## Sb in Cu at 800 °C and −0.5 GPa
PBEsol results
remark: positive pressure is hydrostatic tension
barrier for the solute jump into a neighboring vacancy: 0.456 eV
solute relaxation volume Ω_rel: 10.9 Å3
attempt frequency Γ0: 3.22 THz

## Cd in Cu at 500 °C and +0.5 GPa
LDA results
remark: positive pressure is hydrostatic tension
barrier for the solute jump into a neighboring vacancy: 0.490 eV
solute relaxation volume Ω_rel: 8.04 Å3
activation energy Q for solute diffusion: 1.96 eV
log10 impurity diffusivity [cm^2/s]: -14.69

## isolated Zr atom in bulk Al subjected to +1.5 GPa at 550 °C
LDA results
remark: positive pressure is hydrostatic tension
barrier for the solute jump into a neighboring vacancy: 1.08 eV
attempt frequency Γ0: 5.35 THz
activation energy Q for solute diffusion: 1.80 eV
log10 impurity diffusivity [cm^2/s]: -12.63

## Tl solute in Rh at T = 770 °C
LDA results
barrier for the solute jump into a neighboring vacancy: 0.737 eV
attempt frequency Γ0: 2.43 THz
activation energy Q for solute diffusion: 3.44 eV
log10 impurity diffusivity [cm^2/s]: -18.48